Within r2SCAN+rVV10, Rh(001) on LaScO3(001) (remark: this method failed a lab check: a work of adhesion's change between two substrates) is found to have a work of separation W_sep of 1.82 J/m², an adhesion energy W_ad (capped at twice the metal's surface energy) of 1.82 J/m² and an angle of contact of 114 deg.

Within r2SCAN+rVV10, a film of Nb3Te4(10-10) [P63/m] on Al(100) [Fm-3m], coincidence cell 4 is found to have a work of separation W_sep of 1.29 J/m², a minimum interfacial distance of 2.64 Å and a ΔΦ (Nb3Te4 relative to Al) of -0.563 eV.